{"compound": "clean (10-10) surface of β-Si3N4", "system": "surface Si atom (bonded to 3 N, and to F of the adsorbate; 0.4 Å above the adsorbate-free surface's top heavy atom) beside reacted HF (split into F (on Si) and H (on N)), surface coverage 0.76 nm⁻²", "method": "r2SCAN+rVV10", "remark": "other products may be lower", "shortest bond length Si-N [Å]": 1.69, "longest bond length Si-N [Å]": 1.75, "bond length Si-F (to the adsorbate) [Å]": 1.58}
{"compound": "clean Ir(111) surface", "system": "Si atom (in C6H18N3Si; bonded to 3 N, and to Ir of the surface) of reacted SiH(NMe2)3 (split into C6H18N3Si (on Ir) and H (on Ir)), surface coverage 0.98 nm⁻²", "method": "r2SCAN+rVV10", "remark": "other products may be lower", "shortest bond length Si-N [Å]": 1.73, "longest bond length Si-N [Å]": 1.84, "bond length Si-Ir (to the surface) [Å]": 2.31, "height above the adsorbate-free surface's top heavy atom [Å]": 2.2}
{"compound": "gaseous tetrakis(isocyanato)silane (Si(NCO)4)", "system": "Si atom (bonded to 4 N), isolated gas-phase molecule", "method": "r2SCAN+rVV10", "shortest bond length Si-N [Å]": 1.68, "longest bond length Si-N [Å]": 1.69}